Co₂NbRu₄Ta in Pmm2, neutral ruthenium-site vacancy (site 3 of 4), relative to the pure elements, supercell of 32 atoms | r²SCAN | defect formation enthalpy ΔHf: 2.43 eV
Cd₄Mg₂Se₇Zn in R3m, neutral magnesium-site vacancy (site 1 of 2), relative to the pure elements, supercell of 42 atoms | r²SCAN | defect formation enthalpy ΔHf: 5.50 eV